Simulation summary

Within DFT-HSE06, Ba2Be2HfO6 (R-3m) is found to have a calculated minimum direct energy gap of 6.33 eV, a ρ_calc of 6.41 g/cm³ and a formation energy ΔEcp relative to the most competing phases of 31 meV/atom. Within DFT-HSE06, Pt3Cs2Te2O12 (P-1) is found to have a calculated minimum direct energy gap of 2.90 eV. Bi2Au3Na2Cs (P-3m1) was studied in DFT-HSE06, where its calculated minimum direct energy gap equals 0.73 eV. Within r2SCAN+U, cubic perovskite MnRbCl3 is found to have a calculated minimum direct energy gap of 4.85 eV.